DFT results

Crystal  Space group  System  Method  Result
Ti2SiC  P63/mmc  -  PET-OMAD-S (machine-learned potential)  mean atomic volume 13 Å³/atom
O5SeTi  C2/c  -  PBEsol  conduction-band effective mass 0.65 m_0
AuCuPd2Sn2  P3m1  +1% uniaxial strain along [1-100]  HSE12  DOS near EF (about ±0.2 eV) 0.227 states/eV per atom; strain energy Es 0.011 meV per atom; uniaxial normal stress (compression negative) 0.071 GPa
HgMgS3SeZn2  Cm  -  r2SCAN  conduction-band effective mass 0.16 m_0